Calculated properties

crystal & system & method & remark & dopant scattering potential for holes (rms matrix element times cell volume, between states 0.80 Å⁻¹ apart and 0.36 eV from the band edge) [eV Å³] \\
\hline
Be-doped SiGe (F-43m, 6.25% of Si sites substituted, 1.5×10²¹ cm⁻³) & ordered alloy, periodic array of neutral dopants, at the undoped r2SCAN lattice, no spin-orbit coupling & TASK on r2SCAN geometries & not checked against measurements & 120 \\